| Formula | System | Method | Remark | gas-phase electronic contribution to the activation free energy at 25 °C [kJ mol⁻¹] | Continuum solvation term of the activation Gibbs energy ΔG‡ at 25 °C [kJ mol⁻¹] | ΔZPE term of the free-energy barrier ΔG‡ at 25 °C [kJ mol⁻¹] | Thermal enthalpy component of the free energy barrier at 25 °C [kJ mol⁻¹] | Entropic contribution (−TΔS‡) to the Gibbs free energy of activation at 25 °C [kJ mol⁻¹] |
|---|---|---|---|---|---|---|---|---|
| Si cluster model Si(SiH$_3$)(OH)F-SiH$_3$ undergoing Si-Si oxidation by aqueous peroxyacetic acid | 3 further explicit waters, etchant at 1 mol/L, multistep oxidation | ωB97M-V/SMD//B3LYP-D4 | this method missed its lab check | 9.1 | -8.8 | 5.4 | -2.0 | 57.8 |
| aqueous cleavage of the Si-O bond of Si(CH3)(OH)2-OSiH3 (a cluster model of a low-k organosilicate) by HO2⁻ (keeping its O-O bond) | 3 further explicit waters, etchant at 1 mol/L, associative path | ωB97M-V/SMD//B3LYP-D4 | this method missed its lab check | 46.2 | 6.2 | 1.7 | -3.2 | 8.9 |
| aqueous cleavage of the Si-O bond of Si(OH)3-OAs(OH)2 (a cluster model of arsenic-doped oxide) by water | 3 further explicit waters, in pure water, associative path | ωB97M-V/SMD//B3LYP-D4 | this method missed its lab check | 14.4 | 13.0 | 4.1 | -4.4 | 53.5 |
| the aqueous cleavage of the Sn-O bond of Sn(OH)3-OZn(OH)(H2O)2 (a cluster model of an oxide of In, Ga, Zn or Sn, such as IGZO or ITO) by F⁻ | 3 further explicit waters, etchant at 1 mol/L, a path on which the metal first binds the new group | ωB97M-V/SMD//B3LYP-D4 | this method missed its lab check; the metal has fewer neighbors than in many solids, so may react far more easily than its film; the metal may hold too few waters; ωB97M-V's barriers on metals are below measured ones; forms with a further bridge, which can be much lower, were left out | 52.3 | 10.9 | -4.2 | 0.4 | -2.8 |
| aqueous-phase reaction Ge(SiH$_3$)$_2$(OH)-GeH$_3$ + OH⁻ (Ge–Ge cleavage, SiGe cluster model) | 3 further explicit waters, etchant at 1 mol/L, associative path | ωB97M-V/SMD//B3LYP-D4 | this method missed its lab check; ωB97M-V's barriers for Ge and SiGe are far above those from measured etch rates | -63.7 | 90.5 | 9.8 | -0.7 | 55.9 |
| the aqueous oxidation of the Si-Si bond of SiH2F-SiH3 (a cluster model of silicon) by peracetic acid | 3 further explicit waters, etchant at 1 mol/L, multistep oxidation | ωB97M-V/SMD//B3LYP-D4 | this method missed its lab check | 95.9 | -72.3 | 1.4 | -1.1 | 52.3 |
| breaking of the Sn-O bond in a cluster model of SnO$_2$, Sn(OH)$_3$-OSn(OH)$_3$, on reaction with F⁻ in the aqueous phase | 2 further explicit waters, etchant at 1 mol/L, a path on which the metal first binds the new group | ωB97M-V/SMD//B3LYP-D4 | this method missed its lab check; the metal has fewer neighbors than in many solids, so may react far more easily than its film; the metal may hold too few waters; ωB97M-V's barriers on metals are below measured ones; forms with a further bridge, which can be much lower, were left out | 40.8 | 4.7 | -2.1 | -1.3 | 2.8 |
| Si–N bond-breaking reaction between HCl and Si(NH$_2$)$_3$-NH$_2$ (silicon nitride in the cluster approximation) under aqueous conditions | 3 further explicit waters, etchant at 1 mol/L, its parts already together, direct path with no adduct | ωB97M-V/SMD//B3LYP-D4 | this method missed its lab check; a lower path may exist; ωB97M-V's Si-N barriers are far below those from measured etch rates | 42.5 | 12.8 | -5.1 | 0.7 | -1.4 |
| the aqueous cleavage of the In-N bond of In(OH)F(H2O)-NHIn(OH)2(H2O) (a cluster model of InN) by acid hydrolysis with H3O⁺ | 3 further explicit waters, etchant at 1 mol/L, hydrolysis | ωB97M-V/SMD//B3LYP-D4 | this method missed its lab check; the metal has fewer neighbors than in many solids, so may react far more easily than its film; the metal may hold too few waters; ωB97M-V's barriers on metals are below measured ones; forms with a further bridge, which can be much lower, were left out | 112.3 | -32.7 | -5.3 | -2.0 | 3.5 |
| aqueous cleavage of the Si-O bond of Si(OSi(OH)3)2F-OSi(OH)3 (a cluster model of SiO2) by water (helped by H3PO4) | 3 further explicit waters, etchant at 1 mol/L, associative path | ωB97M-V/SMD//B3LYP-D4 | this method missed its lab check | -57.2 | 36.2 | 18.1 | -7.5 | 77.1 |
| Si(OSiH$_3$)$_2$(OH)-OSiH$_3$ + NH$_2$OH(aq) (Si–O cleavage, attack via the etchant's O, SiO$_2$ cluster model) | 3 further explicit waters, etchant at 1 mol/L, associative path | ωB97M-V/SMD//B3LYP-D4 | this method missed its lab check | -10.9 | 22.4 | 12.6 | -5.4 | 70.0 |
| aqueous-phase oxidation of GeH$_2$(SiH$_3$)-SiH$_3$ (a cluster representing SiGe) at the Ge-Si bond by the ClO⁻ ion | 3 further explicit waters, etchant at 1 mol/L, one-step oxidation | ωB97M-V/SMD//B3LYP-D4 | this method missed its lab check; ωB97M-V's barriers for Ge and SiGe are far above those from measured etch rates | -60.9 | 51.1 | 10.3 | -2.2 | 59.0 |